Calculated properties

WSi2 in I4/mmm, Cu on W's site at the stacking fault on (110), with a shift of 1/4[1-11] by r2SCAN meta-GGA => Bader charge of Cu (on the site nearest the fault plane) 0.00 e, distance from Cu to its nearest atom (on the site nearest the fault plane) 2.386 Å, Bader charge of Cu (far from the fault) 0.07 e, distance from Cu to its nearest atom (far from the fault) 2.604 Å, relaxation volume (far from the fault) 0.2 Å³
YNi₂Al₃ in P6/mmm, hexagonal, r2SCAN-optimized geometry by r2SCAN + spin-orbit coupling => ballistic conductance per area (across the (0001) plane) 0.461 ×10¹⁵ S/m², ballistic conductance per area (across the (10-10) plane) 0.388 ×10¹⁵ S/m², ballistic conductance per area (across the (11-20) plane) 0.386 ×10¹⁵ S/m², ballistic conductance per area (across the (10-11) plane) 0.471 ×10¹⁵ S/m²
gas-phase reaction In(dmae) → In + dmae, dmae: 2-dimethylaminoethoxo by PBE0-D3(BJ) (remark: not checked against measurements; spin-orbit coupling is treated only roughly) => bond dissociation enthalpy at 298 K 346.3 kJ/mol, reaction entropy at 298 K and 1 bar 135 J/(mol K)
Sc-substituted wurtzite AlN (50% cation-site substitution), (0001) film, biaxial strain ε = +1%, one quasi-random cation arrangement in an Al₂₄Sc₂₄N₄₈ cell by r2SCAN+rVV10 => density 3.485 g/cm³, effective polar phonon frequency (perpendicular to c) 586 cm-1, effective polar phonon frequency (along c) 365 cm-1
β-WB in Cmcm, axes c < a < b by r2SCAN + Boltzmann transport with electron-phonon scattering (remark: this method missed its lab check) => phonon-limited resistivity at 295 K (along a) 16.3 μΩ cm, phonon-limited resistivity at 295 K (along b) 12.2 μΩ cm, phonon-limited resistivity at 295 K (along c) 11.2 μΩ cm, phonon-limited resistivity at 295 K (from the conductivity's mean over directions) 12.9 μΩ cm, electron mean free path at 295 K, as ρλ over the phonon-limited resistivity 5.61 nm
F-doped amorphous Ga-Zn-O (one F_O, Ga:Zn = 2:1), O site, d(Ga–O) = 1.89, 1.93, 1.96 Å in the defect-free cell, EF = E_CBM, chemical potentials from ½F₂ and ½O₂ by r2SCAN meta-GGA (remark: a learned potential made the glass; not checked against measurements; one site in one model) => formation energy (charge +1) -0.80 eV
amorphous Al2O3 with 7.2 OH per nm², reaction O-[C4H12NSi]* + Ru(EtCp)2 → O-Ru(EtCp)* + [C4H12NSi]EtCp (Ru(EtCp)2 = bis(ethylcyclopentadienyl)ruthenium) at a full inhibitor layer of bis(dimethylamino)dimethylsilane (bound by SiMe2(NMe2)2 + H* → SiC4H12N* + C2H7N; 1.8 per nm²), 1.11 nm² cell, gas at 10 Pa by transition-state theory on HSE06-D3(BJ)//r2SCAN+rVV10 (remark: not checked against measurements; from a constrained structure, not a true saddle; one patch of a glass that a learned potential made; the slab has a lower form; with estimated vibrations) => log10 of the rate constant of the reaction from the adsorbed state in s⁻¹ (250 °C) -49.2
reaction 5 Al(C2H5)3(g) + 4 Ti(CH3)Cl3(g) → TiAl(s) + 4 Al(C2H5)2(CH3)(g) + 3 TiCl4(g) + 7/2 C2H4(g) + 7/2 C2H6(g) by RPBE//rev-vdW-DF2 (remark: this method missed its lab check, putting depositions too far uphill) => electronic reaction energy -0.92 eV, reaction free energy with each gas at 1 bar (200 °C) -4.03 eV, reaction free energy with each gas at 1 bar (300 °C) -4.65 eV, reaction free energy with each gas at 1 bar (400 °C) -5.25 eV
AlHF₂_ads → AlHF_ads + F_ads on aluminum-terminated Al₃Ti(110) by optB88-vdW//rev-vdW-DF2 (remark: this method puts whole depositions too far uphill) => reaction energy (each species adsorbed separately) 0.49 eV
Ga-doped SiGe (F-43m, 7.3×10²⁰ cm⁻³, 3.12% of Si sites substituted), ordered alloy, periodic neutral dopants on -43m-symmetry sites, pristine r2SCAN cell by r2SCAN meta-GGA (remark: not checked against measurements) => mean nearest-neighbor distance of Ga 2.416 Å, displacement of Ga from the lattice site 0.00 Å, mean nearest-neighbor distance of the replaced atom in the undoped host 2.402 Å
nickel monoaluminide (NiAl) in Pm-3m, cubic, (210) surface, off-axis (110), non-reconstructed, step termination of lowest PBEsol energy at midpoint μ, min. coordination 8 at Al, aluminum surplus of 0.5 atoms/period after accounting for bulk and terraces by GGA-PBEsol (remark: not checked against measurements) => surface energy (chemical potentials midway between the pure elements' limits) 2.0 J/m2
perovskite CaTiO3 with 2 La for Ca and 1 Ca vacancy in 8 formula units, lowest arrangement found, stress-free, space group Pmm2, pseudocubic axes a ≤ b ≤ c by GGA-PBEsol (remark: the same calculation in r2SCAN+rVV10 missed its lab check; the perovskite cell's tilts and polarity may come from its cation order; the cell is polar, so this may be a frozen ferroelectric's response) => soft-mode frequency along a 56 cm-1, soft-mode frequency along b 114 cm-1, soft-mode frequency along c 87 cm-1, soft-mode share of the ionic permittivity along a 0.63, soft-mode share of the ionic permittivity along b 0.26, soft-mode share of the ionic permittivity along c 0.32
the gas-phase reaction SbH3 + H2O → SbH2(OH) + H2 by transition-state theory on CCSD(T)//PBE0-D3(BJ) (remark: not checked against measurements; the barrier from the reactants' complex may be much higher) => log10 of the rate per molecule in s⁻¹ under 100 Pa of the co-reactant (200 °C) -16.9, log10 of the rate per molecule in s⁻¹ under 100 Pa of the co-reactant (300 °C) -13.3, log10 of the rate per molecule in s⁻¹ under 100 Pa of the co-reactant (400 °C) -10.8
CH₃OH(ads) → CH₃O(ads) + H(ads) on the Ir(211) surface by RPBE//rev-vdW-DF2 => activation barrier from the adsorbed reactant 0.58 eV, energy of the transition state relative to the gas-phase reactant 0.31 eV
the reaction CH2CO* + O* → CHCO* + OH* on Rh(111) by r2SCAN+rVV10//rev-vdW-DF2 (remark: the same calculation in rev-vdW-DF2 missed its lab check; a lower path, on which other bonds change too, may exist; the slab's lower magnetic state isn't used) => activation barrier from the separately adsorbed reactants 1.51 eV
clean Si₀.₅Ge₀.₅(100)-p(2×2) with buckled dimers, Si atom (in H2ISi; bonded to 2 H and I, and to Ge of the surface) of reacted SiH2I2 (split into H2ISi (on Ge and Si) and I (on Si)), θ = 0.82 nm⁻² by r2SCAN on r2SCAN+rVV10 geometries (remark: one random arrangement of the alloy; other products may be lower; less sure, as electrons probably drifted into a level that the hole pulls down) => Bader charge of Si (with the core hole, counting its charge) 0.73 e, adsorbate's gain of Bader electrons with the core hole (which overstates the charge transfer) 0.75